Computed values

compound	space group	method	remark	result
RhTi2Te4	C2/m	r²SCAN	-	largest atomic moment 0.72 μB; magnetisation 0.00 T; size of the spin polarisation at Fermi level 0.00 %; lead of parallel spins over the best other order -21 meV per magnetic atom
NaTi7V7O24(SO4)	P1	r2SCAN+U	-	largest atomic moment 1.57 μB; lead of parallel spins over the best other order -1 meV per magnetic atom
Zr3Tl2B4	P-3m1	r²SCAN	-	largest atomic moment 0.11 μB; magnetisation 0.06 T; size of the spin polarisation at Fermi level 28 %; lead of parallel spins over the best other order 6 meV per magnetic atom
Co3Ni2BeGe3	P6_3/mcm	r²SCAN	the magnetic order is undecided	largest atomic moment 0.80 μB; magnetisation 0.27 T; size of the spin polarisation at Fermi level 24 %; lead of parallel spins over the best other order 1 meV per magnetic atom
Ti4Ir2O	Fd-3m	r²SCAN	the magnetic order is undecided	largest atomic moment 0.11 μB; magnetisation 0.08 T; size of the spin polarisation at Fermi level 26 %; lead of parallel spins over the best other order 2 meV per magnetic atom
Cr4Sb2O9	C2/c	r2SCAN+U	-	largest atomic moment 2.41 μB; magnetisation 0.00 T; lead of parallel spins over the best other order -51 meV per magnetic atom
V3Cu4	I4/mmm	r²SCAN	-	largest atomic moment 1.33 μB; magnetisation 0.00 T; size of the spin polarisation at Fermi level 0.00 %; lead of parallel spins over the best other order -51 meV per magnetic atom
Ti2ZnSb3	P-4m2	r²SCAN	the magnetic order is undecided	largest atomic moment 0.31 μB; magnetisation 0.00 T; size of the spin polarisation at Fermi level 0.00 %; lead of parallel spins over the best other order -2.7 meV per magnetic atom
GdAg8Hg15ZnB7Se32	P-4	r²SCAN	the magnetic order is undecided	largest atomic moment 7.01 μB; magnetisation 0.05 T; lead of parallel spins over the best other order 0.0 meV per magnetic atom
Mg2Ru4Al3	I4/mmm	r²SCAN	-	largest atomic moment 0.42 μB; magnetisation 0.00 T; size of the spin polarisation at Fermi level 0.00 %; lead of parallel spins over the best other order -6 meV per magnetic atom
Hg2Co12Si16O41Cl8	Cm	r2SCAN+U+rVV10	the magnetic order is undecided	largest atomic moment 2.60 μB; magnetisation 0.31 T; lead of parallel spins over the best other order 0.0 meV per magnetic atom
Rb2Na	P6_3/mmc	r2SCAN+rVV10	-	largest atomic moment 0.08 μB; magnetisation 0.00 T; size of the spin polarisation at Fermi level 6 %; lead of parallel spins over the best other order 20 meV per magnetic atom
ThFeGaH2	P6_3/mmc	r²SCAN	-	largest atomic moment 2.04 μB; magnetisation 0.47 T; size of the spin polarisation at Fermi level 26 %; lead of parallel spins over the best other order 7.4 meV per magnetic atom
Fe3O3(AsO4)	R3m	r²SCAN	-	largest atomic moment 3.72 μB; magnetisation 0.00 T; lead of parallel spins over the best other order -228 meV per magnetic atom
VP2O7	I2_12_12_1	r²SCAN	-	largest atomic moment 0.70 μB; magnetisation 0.00 T; lead of parallel spins over the best other order -1 meV per magnetic atom
K2CoTe3O12	R-3m	r2SCAN+U	-	largest atomic moment 0.97 μB; magnetisation 0.00 T; lead of parallel spins over the best other order -2 meV per magnetic atom
Cu3Al2W2O12	Pn-3	r2SCAN+U	-	largest atomic moment 0.69 μB; magnetisation 0.00 T; lead of parallel spins over the best other order -1.1 meV per magnetic atom
Sc3TiC2	P-3m1	r²SCAN	the magnetic order is undecided	largest atomic moment 0.49 μB; magnetisation 0.00 T; size of the spin polarisation at Fermi level 0.00 %; lead of parallel spins over the best other order -2 meV per magnetic atom
HgZn37MnPtTe40	Pm	r2SCAN+rVV10	the magnetic order is undecided	largest atomic moment 4.33 μB; magnetisation 0.02 T; size of the spin polarisation at Fermi level 39 %; lead of parallel spins over the best other order -13 meV per magnetic atom
Cu3Ta4O12	R3c	r²SCAN	the magnetic order is undecided	largest atomic moment 0.27 μB; magnetisation 0.05 T; size of the spin polarisation at Fermi level 100 %; lead of parallel spins over the best other order 2 meV per magnetic atom
Li14MnN5	Cmcm	r²SCAN	-	largest atomic moment 3.18 μB; magnetisation 0.00 T; lead of parallel spins over the best other order -2 meV per magnetic atom
Gd8Y4Al17Si3O45N3	P1	r²SCAN	the magnetic order is undecided	largest atomic moment 6.87 μB; magnetisation 0.00 T; lead of parallel spins over the best other order -1 meV per magnetic atom
Co6Ta2Mo2O17	R32	r2SCAN+U+rVV10	-	largest atomic moment 2.61 μB; magnetisation 0.00 T; lead of parallel spins over the best other order -5 meV per magnetic atom
Li2Ni23O24	P2/m	r²SCAN	-	largest atomic moment 1.59 μB; magnetisation 0.05 T; lead of parallel spins over the best other order -158 meV per magnetic atom